DFT results

Crystal	Symmetry	Theory	Electric field gradient (EFG) V_zz at nickel nuclei [×10²¹ V/m²]	Electric field gradient asymmetry η at the nickel nucleus	Magnitude of the Ni quadrupole coupling constant [MHz]	Highest nuclear quadrupole resonance frequency of nickel [MHz]	Electric field gradient (EFG) V_zz at palladium nuclei [×10²¹ V/m²]	Electric field gradient asymmetry η at the palladium nucleus
Ni2PdTe6	P-31m	r2SCAN+rVV10	1.04	0.00	4.07	2.03	1.50	0.00